Calculated properties

According to r2SCAN, the (Ti_{Hf}–Al_{Hf}) defect complex in monoclinic hafnium dioxide in P21/c (q = -1) (remark: such values missed their lab check) has an initial-state O 1s binding-energy shift from the perfect crystal (one atom 1.2 Å from the defect's centre, the lower in value of 2 sorts there) of -0.22 eV, an initial-state O 1s binding-energy shift from the perfect crystal (one atom 1.2 Å from the defect's centre, the higher in value of 2 sorts there) of -0.08 eV, an initial-state O 1s binding-energy shift from the perfect crystal (one atom 2.3 Å from the defect's centre) of 0.18 eV, an initial-state O 1s binding-energy shift from the perfect crystal (one atom 2.5 Å from the defect's centre) of -0.42 eV, an initial-state O 1s binding-energy shift from the perfect crystal (one atom 2.6 Å from the defect's centre) of -0.32 eV and an initial-state O 1s binding-energy shift from the perfect crystal (one atom 2.7 Å from the defect's centre) of -0.31 eV.